Task: estimate the r²SCAN result for a Ge dangling bond backed by two Si and one Ge near the interface of SiO2 on relaxed Si0.25Ge0.75(001) (0.9 Å into the Si0.25Ge0.75 from interface 1, total charge 0, reaction: Ge• + H2O → Ge-OH + H) (remark: one path at one site in one model; the released atom ends up bonded, not free; the products have a lower arrangement; not checked against measurements).
Answer: reverse reaction barrier 0.47 eV and E_FS − E_IS 0.52 eV